{"formula": "bixbyite indium(III) oxide", "case": "Mg(In), charge +1, spin 1, on the In site with 6 O at a mean 2.19 Å, about C1 symmetry, nucleus: O with 1 Mg at 2.20 Å and 2 In at 2.20 to 2.30 Å, with the most spin", "xc": "r2SCAN on HSE06 geometries", "remark": "a lower, rearranged state exists", "quadrupole coupling eQVzz/h of ¹⁷O [MHz]": -11.5, "net spin on the atom (in its Voronoi cell) [electrons]": 0.677}
{"formula": "BN", "sg": "F-43m", "case": "Na on B's site, charge -2, no free-carrier scattering", "xc": "r2SCAN + T-matrix and Boltzmann transport", "remark": "this method missed its lab check on dopants that give free carriers; the defect's scattering is probably a little low", "threshold defect concentration (lowering the lattice thermal conductivity at 300 K by 10%) [cm⁻³]": 3.5e+18, "threshold defect concentration (lowering the lattice thermal conductivity at 300 K by 50%) [cm⁻³]": 6.2e+19}
{"formula": "antimony atom replacing sulfur in a free-standing 1T-HfS2 monolayer", "xc": "hybrid DFT (HSE06)", "remark": "a further charge may be stable", "highest stable charge [e]": 2, "lowest stable charge [e]": -1}
{"formula": "the reaction Hf(N(CH3)2)4* → Hf(N(CH3)2)3* + N(CH3)2* on Hf/N-terminated HfN(100)", "xc": "RPBE//rev-vdW-DF2", "remark": "this method puts whole depositions too far uphill; the program warned about an electronic state", "reaction energy (each species adsorbed separately) [eV]": -0.70}
{"formula": "grain boundary self-diffusion along the (11-21)[1-100] symmetric tilt boundary in hcp Ti", "xc": "DFT (r2SCAN)", "remark": "this method missed its lab check; not relaxed in its magnetic state; may depend on the cell's width", "activation energy in the easiest direction minus the bulk's [eV]": -0.95}
{"formula": "thermal ALD of NiSi2 on Si-terminated NiSi2(111) using NiCl2 and then SiH2I2", "case": "doses: 10 Pa for 2 s then 100 Pa for 10 s, with 5 s purges", "xc": "a mean-field microkinetic model on optB88-vdW//rev-vdW-DF2 (worse than guessing on published processes)", "remark": "this model missed its lab check; growth from the precursor alone may be false; some by-products' volatility is assumed; saturation is unsure, as dense layers rebuild the surface; unlimited, CVD-like growth from an endless supply of gas, off the film's composition", "net Ni growth per cycle (400 °C) [atoms/nm²]": 2.4, "net Si growth per cycle (400 °C) [atoms/nm²]": 0.092}
{"formula": "clean α-Al2O3(0001) surface", "case": "F atom (bonded to B; one of 2 alike) of intact adsorbed BF3, coverage = 0.73/nm2", "xc": "PBEsol ΔSCF on r2SCAN+rVV10 geometries", "remark": "not checked against measurements; partly dissociated, with a bond stretched by over 18%", "core-level F 1s binding-energy shift (relative to F bonded to B in gaseous BF3) [eV]": -3.45}
{"formula": "oxidative addition reaction [Rh(acac)] + H2 → [RhH2(acac)] in the gas phase", "case": "acac: acetylacetonate", "xc": "ωB97X-D3(BJ)", "remark": "a ground state's spin is unsure; a species has a lower, rearranged form", "reaction entropy at 298 K and 1 bar [J/(mol K)]": -123.1, "zero-point contribution to the reaction enthalpy [kJ/mol]": 15.7}
{"formula": "β-Si3N4(0001) with 6.0 NH2 and 6.0 NH per nm²", "case": "Al atom (in C3H9AlNO; bonded to O and N, and to 3 N of the surface) of the adsorbed product of the step N-AlMe(OiPr)* + NH3 → N-Al(NH2)(OiPr)* + CH4 (earlier: AlMe2(OiPr) monomer binds at N-H and loses Me as CH4), coverage 0.67 per nm²", "xc": "PBEsol ΔSCF on r2SCAN+rVV10 geometries", "remark": "not checked against measurements; the product may have lower forms", "core-level Al 2p3/2 binding-energy shift (relative to Al bonded to O and 2 C in gaseous AlMe2(OiPr)) [eV]": -2.08}
{"formula": "oxo-transfer reaction PtCl2(CO) + N2O → PtOCl2(CO) + N2 in the gas phase", "xc": "ωB97X-D3(BJ)", "Hirshfeld charge on the Pt in the first reactant [e]": 0.41, "N-O distance (reacting bond in the second reactant) [Å]": 1.18, "N-O Mayer bond order (reacting bond in the second reactant)": 1.74, "Hirshfeld charge on the N at the reaction site in the second reactant [e]": 0.22}
{"formula": "low quartz (silicon dioxide)", "case": "Sb(Si), spin-polarized, total moment 0 μB at charge state +1 and 1 μB at charge state 0", "xc": "hybrid DFT (HSE06)", "remark": "other motions may carry the capture; one vibration describes it poorly; such barriers missed their lab check, and real ones can be far lower", "Marcus capture barrier (electron capture at charge +1) [eV]": 0.71}
{"formula": "the reaction CH2CHCO* → CHCHCO* + H* on Ru(0001)", "xc": "r2SCAN+rVV10//rev-vdW-DF2", "remark": "the same calculation in rev-vdW-DF2 missed its lab check", "activation barrier from the adsorbed reactant [eV]": 0.20}
{"formula": "α-gallium(III) nitride", "case": "Cr(Ga), lowest-energy configuration for each charge state", "xc": "DD-r2SCAN", "remark": "not checked against measurements", "lowest principal value of the elastic dipole (positive if it expands the crystal) (charge 0) [eV]": -0.7, "middle principal value of the elastic dipole (positive if it expands the crystal) (charge 0) [eV]": 1.2, "highest principal value of the elastic dipole (positive if it expands the crystal) (charge 0) [eV]": 5.2}
{"formula": "gas-phase reaction ZrCl4(PH3) → ZrCl4 + PH3", "xc": "a collision-limit estimate on ωB97M-V//PBE0-D3(BJ)", "remark": "not checked against measurements; at the collision or kT/h limit", "log10 of an upper bound on the high-pressure rate constant in s⁻¹ (300 °C)": 13.1}
{"formula": "wurtzite AlN with 16.7% Y on the cation sublattice", "case": "(0001) monodomain film, in-plane biaxial strain 0%, a single quasi-random Al40Y8N48 configuration", "xc": "r2SCAN+rVV10", "remark": "not checked against measurements", "elastic constant C11 [GPa]": 317, "elastic constant C12 [GPa]": 140, "elastic constant C13 [GPa]": 119, "elastic constant C33 [GPa]": 291, "elastic constant C44 [GPa]": 96}
{"formula": "bare W(110)", "case": "reaction [C5H14NSi]* + SiH2(NEt2)2 → NEt2* + [C5H14NSi]SiH2(NEt2)* (SiH2(NEt2)2 = bis(diethylamino)silane) at a full inhibitor layer of (dimethylamino)trimethylsilane (bound by SiMe3(NMe2) → SiC5H14N* + ½ H2; 2.0 per nm²), 1.48 nm² cell, gas at 10 Pa", "xc": "transition-state theory on rev-vdW-DF2//r2SCAN+rVV10", "remark": "not checked against measurements; from a constrained structure, not a true saddle; with estimated vibrations", "log10 of the rate constant of the reaction from the adsorbed state in s⁻¹ (250 °C)": -26.6}
{"formula": "near-interface Ge DB (three O back bonds) in nitrided GeO2 on Ge(001)", "case": "5.1 Å into the amorphous GeO2 from interface 1, total charge 0, reaction: Ge• + H2 → Ge-H + H", "xc": "HISS", "remark": "one path at one site in one model; the end was held apart, and is no minimum; not checked against measurements", "reaction energy (final less initial state) [eV]": 0.82}
{"formula": "atomic Cl adsorbed on TiN(111), with a full layer of O in the places of the next N", "case": "adsorbate loading of 1.08 per nm²", "xc": "r2SCAN+rVV10", "remark": "an idealized termination; a bond of the surface opens", "shortest bond from adsorbate Cl to surface Ti [Å]": 2.19}
{"formula": "rupture of the Si–O linkage of Si(OSiH3)3-OH (a molecular model of SiO2) on attack by HF together with HCl in water", "case": "associative route in 1 M pre-associated etchant with 3 extra explicit solvent waters", "xc": "r2SCAN-D4/SMD//B3LYP-D4", "remark": "this method missed its lab check", "Gibbs energy barrier at 25 °C (largest rise from the reactants or any minimum reached first) [kJ/mol]": 61.8, "log10 of the Eyring rate per bond in s⁻¹ (25 °C, 1 mol/L of preassociated etchant)": 2.0}
{"formula": "monoclinic zirconium dioxide", "sg": "#14", "case": "Ru(Zr)", "xc": "r2SCAN with HSE06 band edges", "remark": "less sure for a partly filled d or f shell; an unsure finite-size correction; the host's gap may be too narrow", "transition level above valence band (-2/-4) [eV]": 4.73, "transition level below conduction band (-2/-4) [eV]": 0.47}
{"formula": "gas-phase dissociative ionization e⁻ + AlMe2(StBu) → AlMe2 + StBu⁺ (rearranged) + 2 e⁻", "xc": "ωB97M-V//ωB97X-D3(BJ)", "remark": "not checked against measurements", "thermochemical threshold energy at 0 K [eV]": 10.36}
{"formula": "amorphous In-Ga-Zn oxide (In:Ga:Zn = 3:1:2)", "case": "O atom (bonded to 3 In and 1 Zn; to 3 In without the defect; 2.83 Å from the defect) at interstitial H (charge -1; as H on metal; nearest metals Zn at 1.8 Å, In at 1.8 Å, Ga at 2.3 Å, Zn at 2.6 Å and In at 3.5 Å)", "xc": "DFT (r2SCAN)", "remark": "not checked against measurements; a learned potential made the glass; usually not the lowest form at this charge; without the cell's charged background, about 0.2 eV higher per unit of positive charge; with the core hole its sign may differ", "initial-state O 1s binding-energy shift (relative to its element's mean in the defect-free film) [eV]": -0.57, "initial-state O 1s binding-energy shift (relative to the same atom without the defect) [eV]": 0.11}
{"formula": "Si-site-doped SiGe (F-43m) with 3.7×10²⁰ N atoms per cm³ (1.56% of that sublattice)", "case": "ordered alloy, neutral dopants in a periodic supercell, undoped r2SCAN lattice parameters, without SOC", "xc": "DFT (r2SCAN)", "remark": "not checked against measurements", "computed mean energy of the impurity band in the gap (above the valence band edge) [eV]": 0.39, "computed bottom of the impurity band in the gap (above the valence band edge) [eV]": 0.00, "computed top of the impurity band in the gap (above the valence band edge) [eV]": 0.54, "filling of the impurity band in the gap [%]": 50, "share on N of the impurity band in the gap [%]": 13, "share on N's neighbors of the impurity band in the gap [%]": 34}
{"formula": "SiH4* on Si-terminated TaSi2(10-12)", "xc": "optB88-vdW//rev-vdW-DF2", "remark": "the same calculation in rev-vdW-DF2 missed its lab check; some starts fell apart, so it may be short-lived", "adsorption energy (negative if bound) [eV]": -0.65}
{"formula": "the gas-phase dissociative electron attachment e⁻ + BMe2Br → BMe2⁻ + Br", "xc": "CCSD(T)//ωB97X-D3(BJ)", "remark": "not checked against measurements", "thermochemical threshold energy at 0 K [eV]": 4.37}
{"formula": "(CH3)3CNH2 adsorbate on Mo(111)", "xc": "detailed balance with unit sticking on r2SCAN+rVV10//rev-vdW-DF2", "remark": "the same calculation in rev-vdW-DF2 missed its lab check on binding energies", "log10 of the desorption rate constant in s⁻¹ (200 °C)": 1.3, "log10 of the desorption rate constant in s⁻¹ (300 °C)": 3.9, "log10 of the desorption rate constant in s⁻¹ (400 °C)": 5.8}
{"formula": "gaseous PbMe⁻", "case": "triplet, anion of: methyllead", "xc": "ωB97X-D3(BJ)", "zero-point energy [eV]": 0.920, "lowest harmonic wavenumber [cm-1]": 398, "highest harmonic wavenumber [cm-1]": 3106}
{"formula": "amorphous oxide of In and Ga in the atomic ratio 1:1", "case": "O atom (bonded to 4 In; 3.27 Å from the defect) at interstitial H (charge +1; as a hydroxyl; nearest metals In at 2.7 Å, Ga at 2.7 Å, In at 2.7 Å, Ga at 2.8 Å and In at 2.9 Å)", "xc": "HSE06 on r2SCAN geometries", "remark": "such values missed their lab check; a learned potential made the glass; includes a lasting rearrangement of the glass", "quadrupole coupling C_Q of ¹⁷O [MHz]": 2.61}
{"formula": "a free-standing (-111) film of 6 cation layers cut from monoclinic (P21/c) ZrO2", "case": "bare, doped with 2 Al for Zr and 1 O vacancy per 44 Å² cell, dopants in the middle layers", "xc": "PBEsol on r2SCAN+rVV10 geometries", "remark": "not checked against measurements; the doped film is only metastable", "solution energy (taking up corundum and giving off monoclinic ZrO2) [eV per Al]": 1.445, "magnitude of the change on doping in the vacuum-level step [eV]": 0.05}
{"formula": "amorphous WO3, OH coverage 4.1 nm⁻² (native WOx model)", "case": "reaction C2H5O* → C2H4 + O* + H* at a full inhibitor layer of ethanol (bound by EtOH + OH* → C2H5O* + H2O; 3.4 per nm²), lateral cell area: 1.46 nm²", "xc": "transition-state theory on r2SCAN+rVV10", "remark": "this method missed its lab check on layers' densities and losses; a lower path may exist; may be too low, as electrons probably enter the slab's coarsely sampled conduction band; one patch of a glass that a learned potential made; the loss may only thin the layer; with estimated vibrations", "log10 of the net rate per site in s⁻¹, ignoring competing reactions (150 °C)": -6.3, "log10 of the net rate per site in s⁻¹, ignoring competing reactions (250 °C)": -2.6, "log10 of the net rate per site in s⁻¹, ignoring competing reactions (350 °C)": 0.0, "log10 of the net rate per site in s⁻¹, ignoring competing reactions (450 °C)": 1.8}
{"formula": "isolated neutral Cu–Kr atom pair", "case": "most stable electronic state found, E = 0 for the dissociated atoms", "xc": "scalar-relativistic PBE0", "remark": "not checked against measurements", "interaction energy (0.6 Å apart) [eV]": 935.7, "interaction energy (0.7 Å apart) [eV]": 542.2, "interaction energy (0.8 Å apart) [eV]": 305.2, "interaction energy (0.9 Å apart) [eV]": 179.1, "interaction energy (1 Å apart) [eV]": 109.6, "interaction energy (1.1 Å apart) [eV]": 69.12}
{"formula": "hydrogenated amorphous silicon carbide (SiC:H) with 42% H (modelled as Si40C44H60)", "case": "reaction Si-H + HCl → Si-Cl + H2 of one molecule with one Si-H bond, at the bond with the lowest transition state found", "xc": "PBE0-D3(BJ) on r2SCAN+rVV10 geometries", "remark": "barely checked against measurements; the glass is a bond-switching model; probably about 0.2 eV too low, to judge by coupled cluster on molecules", "activation barrier (from the molecule's lowest state beside the bond) [eV]": 0.71}